DFT results

According to PBEsol, EuIrSn₂ in Cmcm has a total magnetic moment per atom of 1.7 μB/atom.
At the r²SCAN level, Pt on the Ru site in CaRuO₃ in Cmcm (1 in every 6 substituted) shows a unit-cell parameter a of 3.143 angstrom, a b of 9.730 angstrom, a cell parameter along the c axis of 7.273 angstrom, a ⟨dNN⟩ (dopant site, 6-fold coordination) of 2.030 angstrom and a lattice volume change on a per-atom basis of 0.545 %.
At the r²SCAN level, the (001) surface of MoIr2 in Cmcm (10.9 Å film) shows an electronic DOS in a window of about ±0.2 eV centered on the Fermi energy of 0.856 states/eV per atom.
According to PBEsol, a (001)-oriented slab of TiCoGa₂ (film thickness ~9 Å, plane indexed on the ordered lattice) has an electronic DOS in a window of about ±0.2 eV centered on the Fermi energy of 0.490 states/eV per atom.